DFT results

## B₂Li₃NiO₆ (P-1)
HSE results
calculated direct band gap: 3.03 eV

## Na3NdEr2Se6 (C2/m)
HSE results
remark: 4f levels left out
calculated direct band gap: 3.10 eV

## ThNAt (P4/nmm)
r2SCAN+rVV10 results
calculated direct band gap: 2.90 eV
calculated band gap in the presence of spin-orbit coupling: 2.19 eV
calculated minimum direct band gap with spin-orbit coupling: 2.19 eV

## BiIn₂MnS₆ (P2₁/m)
r2SCAN+rVV10 results
calculated direct band gap: 0.75 eV
calculated band gap in the presence of spin-orbit coupling: 0.72 eV

## CeIP (C2/m)
HSE results
calculated direct band gap: 1.24 eV

## C₁₈H₁₂N₂NiO₄ (C2/m)
r2SCAN+rVV10 results
calculated direct band gap: 1.85 eV

## Ba₅Sb₆Sn₂ (Pbam)
r2SCAN+rVV10 results
calculated direct band gap: 0.11 eV
calculated band gap in the presence of spin-orbit coupling: 0.00 eV

## AuCuGa₂O₄ (P-6m2)
HSE results
calculated direct band gap: 2.90 eV
calculated band gap in the presence of spin-orbit coupling: 1.38 eV
calculated minimum direct band gap with spin-orbit coupling: 2.61 eV

## Bi₂MgNa₂Sr (Pmc2₁)
HSE results
calculated direct band gap: 0.47 eV
calculated band gap in the presence of spin-orbit coupling: 0.00 eV

## Cr₂MgMn₄O₁₂ (C2)
HSE results
calculated direct band gap: 2.90 eV

## K₂LiNpS₄ (P2/m)
r²SCAN results
calculated direct band gap: 0.87 eV
calculated band gap in the presence of spin-orbit coupling: 0.75 eV

## Cl₅P₄S₆Ta (P-1)
HSE results
calculated direct band gap: 3.02 eV
calculated band gap in the presence of spin-orbit coupling: 2.93 eV
calculated minimum direct band gap with spin-orbit coupling: 2.96 eV

## LaGaSe2 (Pmc21)
HSE results
calculated direct band gap: 1.61 eV
calculated band gap in the presence of spin-orbit coupling: 0.96 eV

## AgAlCd₂S₄ (I-42m)
GW (G0W0@r2SCAN) results
calculated direct band gap: 2.75 eV
renormalisation factor Z at the valence-band maximum: 0.77
Z_CBM: 0.81
calculated band gap in the presence of spin-orbit coupling: 2.71 eV
calculated minimum direct band gap with spin-orbit coupling: 2.74 eV

## C₁₀H₈N₄I₄ (P-1)
HSE results
calculated direct band gap: 1.99 eV
calculated band gap in the presence of spin-orbit coupling: 1.77 eV
calculated minimum direct band gap with spin-orbit coupling: 1.77 eV

## AsBaO₅Sc (C2/c)
HSE results
calculated direct band gap: 4.82 eV
calculated band gap in the presence of spin-orbit coupling: 4.79 eV

## Ba₄O₁₂Ru₃Sr (P6₃mc)
r²SCAN results
calculated direct band gap: 0.72 eV

## N₂TeThZr (P2₁/m)
HSE results
calculated direct band gap: 2.53 eV
calculated band gap in the presence of spin-orbit coupling: 1.76 eV
calculated minimum direct band gap with spin-orbit coupling: 2.43 eV

## B₃H₁₂La (Fm-3c)
HSE results
calculated direct band gap: 6.08 eV
calculated band gap in the presence of spin-orbit coupling: 6.02 eV

## AgBiNpS₄ (Imma)
r2SCAN+rVV10 results
calculated direct band gap: 0.76 eV
calculated band gap in the presence of spin-orbit coupling: 0.69 eV

## F₈MgMn₃ (Pm-3m)
HSE results
calculated direct band gap: 5.49 eV

## Br₃GaMg (Pnma)
HSE results
calculated direct band gap: 3.91 eV
calculated band gap in the presence of spin-orbit coupling: 3.28 eV

## Li₄S₈Sn₃ (R-3m)
HSE results
calculated direct band gap: 1.98 eV
calculated band gap in the presence of spin-orbit coupling: 1.91 eV
calculated minimum direct band gap with spin-orbit coupling: 1.97 eV

## Cs₂GaH₅ (I4mm)
r²SCAN results
calculated direct band gap: 2.13 eV